DFT results

With ωB97X-D3(BJ), we obtain for the RhHCl2 + SiH4 → RhH2Cl + SiH3Cl TS (ligand exchange, gas phase) (along the triplet reaction coordinate) a net spin population on the first reactant's atoms of 1.71.
With ωB97X-D3(BJ), we obtain for the reactant complex of the gas-phase oxidative addition WCp2 + SiH2Cl2 → W(SiH2Cl)Cp2Cl (in the S = 1 spin state) a net spin population on the first reactant's atoms of 1.78.